Simulation summary

Ta3Nb4 (space group I4/mmm), (110) surface, 9.3 Å film by HSE06 => density of states within about 0.2 eV of the Fermi level 1.035 states/eV per atom
Y2PtIn, (110) film, about 10 Å thick (on the ordered crystal's own axes) by optB86b-vdW => density of states within about 0.2 eV of the Fermi level 0.695 states/eV per atom
Mg2Tl (space group P-62m) by HSEsol => density of states within about 0.2 eV of the Fermi level 0.317 states/eV per atom
Hf2CoGe2(100) slab (space group P4/mbm), slab thickness = 9.3 Å by PBEsol => density of states within about 0.2 eV of the Fermi level 0.425 states/eV per atom
TaNi4P2(001) slab (space group P42/mnm), slab thickness = 5.2 Å by GAM => density of states within about 0.2 eV of the Fermi level 0.889 states/eV per atom
NbW4 (space group C2/m) by r2SCAN+SOC => density of states within about 0.2 eV of the Fermi level 0.363 states/eV per atom
VWRu(100) slab (space group P4/nmm), slab thickness = 6.1 Å by PBEsol => density of states within about 0.2 eV of the Fermi level 1.157 states/eV per atom
ZrAu2Al2, slab cut parallel to the (100) plane, thickness of about 8 Å, with substitution of the outermost Al by Ga by r2SCAN (remark: doubtful: the cells may differ in a second way, such as a distortion that only some of them made, so their differences needn't come from the stated change) => density of states within about 0.2 eV of the Fermi level 0.508 states/eV per atom